Calculated properties

[PBEsol] AuInTe2 (P3m1): unit-cell parameter a = 4.542 Å, lattice parameter c = 7.356 Å, density = 7.165 g/cc, average distance from each atom to its closest neighbor = 2.749 Å, minimum distance between any two atoms = 2.658 Å
[PBEsol] hcp Cd (P63/mmc): unit-cell parameter a = 2.993 Å, lattice parameter c = 5.286 Å, density = 9.103 g/cc, average distance from each atom to its closest neighbor = 2.993 Å, minimum distance between any two atoms = 2.993 Å [experiment: a = 2.98 Å, density 8.65 g/cm³ (distorted hexagonal)]
[PBE+D3(BJ)] AsClTa (R3m): unit-cell parameter a = 3.104 Å, lattice parameter c = 20.82 Å, density = 8.356 g/cc, average distance from each atom to its closest neighbor = 2.581 Å, mean interlayer d-spacing = 6.941 Å
[PBEsol] GeP3 (R-3m): unit-cell parameter a = 7.053 Å, lattice parameter c = 9.501 Å [experiment: a = 6.989, c = 9.986 Å (SnP3 type, high-pressure phase, hexagonal axes)]